Computed values

| compound | system | functional | remark | result |
|---|---|---|---|---|
| amorphous HfO₂ surface bearing 6.7 OH groups per nm² | reaction O-H* + HfCpCl3 → O-HfCl3* + CpH (HfCpCl3 = trichloro(cyclopentadienyl)hafnium) at a full inhibitor layer of aniline (bound by aniline + OH* → C6H6N* + H2O; 4.2 per nm²), less one molecule per cell,, 1.19 nm² cell | rev-vdW-DF2//r2SCAN+rVV10 | not checked against measurements; one patch of a glass that a learned potential made | transition-state level, with the zero of energy at the separated reactants 0.90 eV; ΔE‡ (from the adsorbed state) 1.53 eV; shift of the transition-state energy by the inhibitor, inhibited less uninhibited surface, each at its best site 1.81 eV; ΔE_rxn (separated reactants → adsorbed products) 0.36 eV; overall reaction energy, separated reactants to separated products 0.58 eV |
| bare Ru(0001) | reaction CCTBA → C12H9Co2O6* + H* (by C-H scission; CCTBA = dicobalt hexacarbonyl tert-butylacetylene) at a full inhibitor layer of butanethiol (bound by BuSH → C4H9S* + ½ H2; 5.7 per nm²), 1.57 nm² cell | rev-vdW-DF2//r2SCAN+rVV10 | not checked against measurements; a surface atom is drawn up, over an unknown barrier; from a constrained structure, not a true saddle | transition-state level, with the zero of energy at the separated reactants 6.07 eV; ΔE‡ (from the adsorbed state) 6.67 eV; shift of the transition-state energy by the inhibitor, inhibited less uninhibited surface, each at its best site 12.18 eV |
| clean W(110) surface | reaction HfCp2Me2 → Hf(C5H5)2Me* + Me* (HfCp2Me2 = bis(cyclopentadienyl)dimethylhafnium) at a full inhibitor layer of aniline (bound by aniline → C6H6N* + ½ H2; 2.7 per nm²), 1.48 nm² cell | r2SCAN+rVV10 | not checked against measurements; from a constrained structure, not a true saddle; its electronic state is in doubt | transition-state level, with the zero of energy at the separated reactants 2.58 eV; ΔE‡ (from the adsorbed state) 3.43 eV |
| clean Cu(111) surface | reaction Si(NCO)4 → Si(NCO)3* + NCO* at a full inhibitor layer of aniline (bound by aniline → C6H6N* + ½ H2; 5.4 per nm²), less one molecule per cell,, 1.48 nm² cell | rev-vdW-DF2//r2SCAN+rVV10 | not checked against measurements; a higher saddle may lie on the way; a surface atom is drawn up, over an unknown barrier; an unconfirmed saddle | transition-state level, with the zero of energy at the separated reactants 2.39 eV; ΔE‡ (from the adsorbed state) 2.80 eV; shift of the transition-state energy by the inhibitor, inhibited less uninhibited surface, each at its best site 1.80 eV |